DFT results

Hf₀.₅Zr₀.₅O₂ (polar orthorhombic Pca2₁) doped with Ag on 6.25% of the cation sublattice and charge-balanced by vacancies on 4.69% of O sites (stress-free, one quasi-random Hf15Zr15Ag2O61 cell, uniform polarization reversal with oxygen crossing the cation planes, through Pbcm) was studied in LDA (remark: the same calculation in r2SCAN+rVV10 missed its lab check; real films switch at far lower fields), where its Ec,int from the path's maximum slope, forward direction equals 21.9 MV/cm and its ideal coercive field from the steepest point of the switching energy profile, backward equals 17.4 MV/cm.
Hf₀.₅Zr₀.₅O₂ (polar orthorhombic Pca2₁) doped with Ba on 3.12% of the cation sublattice and charge-balanced by vacancies on 1.56% of O sites ((001) film at +1% biaxial strain, one quasi-random Zr16Hf15BaO63 cell, uniform polarization reversal with oxygen crossing the cation planes, through Pbcm) was studied in r²SCAN (remark: the same calculation in r2SCAN+rVV10 missed its lab check; real films switch at far lower fields), where its Ec,int from the path's maximum slope, forward direction equals 17.3 MV/cm and its ideal coercive field from the steepest point of the switching energy profile, backward equals 16.9 MV/cm.
ZrO₂:(Si,Sn) in the polar Pca2₁ phase, on 3.12% and 3.12% of cation sites respectively (stress-free, one quasi-random Zr30SiSnO64 cell, uniform polarization reversal with the polar and spacer layers swapping roles) was studied in r²SCAN (remark: the same calculation in r2SCAN+rVV10 missed its lab check; real films switch at far lower fields), where its Ec,int from the path's maximum slope, forward direction equals 4.3 MV/cm and its ideal coercive field from the steepest point of the switching energy profile, backward equals 4.4 MV/cm.
wurtzite GaN alloyed with Zn and Zr at 16.7% and 16.7% of the cation sites, respectively ((0001) film at -2% biaxial strain, one quasi-random Ga32Zn8Zr8N48 cell, uniform polarization reversal through the layered hexagonal structure) was studied in GGA-PBEsol (remark: the same calculation in r2SCAN+rVV10 missed its lab check; real films switch at far lower fields), where its Ec,int from the path's maximum slope, forward direction equals 35.9 MV/cm and its ideal coercive field from the steepest point of the switching energy profile, backward equals 35.7 MV/cm.
wurtzite AlN alloyed with In and Gd at 4.17% and 4.17% of the cation sites, respectively (stress-free, one quasi-random Al44In2Gd2N48 cell, uniform polarization reversal through the layered hexagonal structure) was studied in r²SCAN (remark: the same calculation in r2SCAN+rVV10 missed its lab check; real films switch at far lower fields), where its Ec,int from the path's maximum slope, forward direction equals 32.6 MV/cm and its ideal coercive field from the steepest point of the switching energy profile, backward equals 32.0 MV/cm.
wurtzite-type ZnO containing Hf at 2.08% of cation sites and charge-balancing cation vacancies at 2.08% of cation sites (stress-free, one quasi-random Zn46HfO48 cell, uniform polarization reversal through the layered hexagonal structure) was studied in r2SCAN+rVV10 (remark: this method missed its lab check; real films switch at far lower fields), where its Ec,int from the path's maximum slope, forward direction equals 12.3 MV/cm and its ideal coercive field from the steepest point of the switching energy profile, backward equals 12.4 MV/cm.
polar orthorhombic (Pca21) Hf0.5Zr0.5O2 with Al on 6.25% of the cation sites and W on 3.12% of the cation sites (stress-free, one quasi-random Zr15Hf14Al2WO64 cell, uniform polarization reversal with oxygen crossing the cation planes, through Pbcm) was studied in LDA (remark: the same calculation in r2SCAN+rVV10 missed its lab check; real films switch at far lower fields), where its Ec,int from the path's maximum slope, forward direction equals 15.2 MV/cm and its ideal coercive field from the steepest point of the switching energy profile, backward equals 14.5 MV/cm.
polar orthorhombic (Pca2_1) ZrO₂, Y on 3.12% of cation sites, Gd on 3.12% of cation sites, compensating O vacancies on 1.56% of O sites (stress-free, one quasi-random Zr30YGdO63 cell, uniform polarization reversal through the tetragonal structure) was studied in GGA-PBEsol (remark: the same calculation in r2SCAN+rVV10 missed its lab check; real films switch at far lower fields), where its Ec,int from the path's maximum slope, forward direction equals 7.5 MV/cm and its ideal coercive field from the steepest point of the switching energy profile, backward equals 5.5 MV/cm.